crystal	symmetry	case	method	remark	result
WH	P6₃/mmc, #194	-4.5% (0001) biaxial strain	r2SCAN meta-GGA	-	density of states N(E) averaged over approximately EF ± 0.2 eV 0.405 states/eV per atom; avg. Fermi velocity vF 5.112 10⁵ m/s; strain energy per atom 72.67 meV atom⁻¹; mean in-plane stress σ∥ (positive = tensile) -31.57 GPa
Sn₂Mg	R32, #155	keeping the MgIn₂ lattice	N12	doubtful	density of states N(E) averaged over approximately EF ± 0.2 eV 0.476 states/eV per atom
HfSi	Fm-3m, #225	-	r2SCAN meta-GGA	-	density of states N(E) averaged over approximately EF ± 0.2 eV 0.241 states/eV per atom; avg. Fermi velocity vF 4.807 10⁵ m/s; modulus of rigidity (Hill average) 51.99 GPa; Young's modulus (Voigt–Reuss–Hill average) 136.9 GPa; relative energy vs. the Pnma polymorph 254.6 meV atom⁻¹; VRH Poisson's ratio 0.317
Ta₄C₃Si	Pmm2, #25	-	HISS+SOC	-	density of states N(E) averaged over approximately EF ± 0.2 eV 0.168 states/eV per atom
Hf4SnC2As	P-6m2	-	r2SCAN meta-GGA	-	density of states N(E) averaged over approximately EF ± 0.2 eV 0.243 states/eV per atom
CoAsS	Pmn2₁, #31	shear strain of +3.6% between the [010] and [001] directions	TPSS	-	density of states N(E) averaged over approximately EF ± 0.2 eV 0.071 states/eV per atom
Ga₂Pt₂ScSr	P-3m1, #164	-	r2SCAN meta-GGA	-	density of states N(E) averaged over approximately EF ± 0.2 eV 0.543 states/eV per atom; intraband plasma frequency ωp (isotropic average) 4.791 eV; ωp (basal plane) 5.545 eV; Drude plasma energy ħω_p along the c axis 2.715 eV; ρ0λ averaged over transport directions 13.69 10⁻¹⁶ Ω m²; ab-plane ρ × λ 10.64 10⁻¹⁶ Ω m²
Hf₂CAl	R3m, #160	-	r2SCAN meta-GGA	-	density of states N(E) averaged over approximately EF ± 0.2 eV 0.275 states/eV per atom; avg. Fermi velocity vF 5.679 10⁵ m/s; intraband plasma frequency ωp (isotropic average) 3.949 eV; ωp (basal plane) 4.747 eV; Drude plasma energy ħω_p along the c axis 1.312 eV; ρ0λ averaged over transport directions 21.46 10⁻¹⁶ Ω m²